Simulation summary

Task: estimate the PBEsol + SOC + Landauer transport result for the bcc W Σ3 (112)[1-10] coherent twin boundary with H at the boundary (at interstitial sites, 2.71 atoms nm⁻² of solute) (remark: the same calculation in r2SCAN missed its lab check on pure metals' clean boundaries; may not be converged).
Answer: ΔγGB (specific resistance change from the clean GB) 0.020 fΩ m², specific resistance 1.21 fΩ m², mean electron reflectance 48.6 % and Landauer–Büttiker conductance per unit area 0.4015 ×10¹⁵ S/m²

Task: estimate the r2SCAN + Landauer transport result for Ni at the Σ19 (331)[1-10] symmetric tilt CSL boundary in fcc Cu (sitting substitutionally on Cu positions, solute excess counted as 3.59 solute atoms per nm²) (remark: this method missed its lab check on pure metals' clean boundaries; the solute hardly binds there; the solute's site lies off the boundary plane; may not be converged).
Answer: ΔγGB (specific resistance change from the clean GB) 0.029 fΩ m², specific resistance 0.284 fΩ m², mean electron reflectance 24.7 % and Landauer–Büttiker conductance per unit area 0.8703 ×10¹⁵ S/m²